DFT results

- MnZnCd$_2$In$_3$ (C2/m, no. 12): MACE-MPA-0 (machine-learned potential) polycrystalline shear modulus in the Voigt-Reuss-Hill approximation 14.84 GPa, isotropic Young's modulus in the Voigt–Reuss–Hill (VRH) scheme 40.18 GPa, Poisson's ratio (Voigt–Reuss–Hill average) 0.354, longitudinal wave speed c$_L$ in a polycrystal 3.040 km/s, polycrystalline transverse sound velocity 1.447 km/s, Debye temperature derived from elastic moduli 170.2 K
- SrPb2Te2Se (Immm): PET-OMat-S (machine-learned potential) polycrystalline shear modulus in the Voigt-Reuss-Hill approximation 20.40 GPa, isotropic Young's modulus in the Voigt–Reuss–Hill (VRH) scheme 52.05 GPa, Poisson's ratio (Voigt–Reuss–Hill average) 0.276, longitudinal wave speed c$_L$ in a polycrystal 3.127 km/s, polycrystalline transverse sound velocity 1.741 km/s, Debye temperature derived from elastic moduli 177.5 K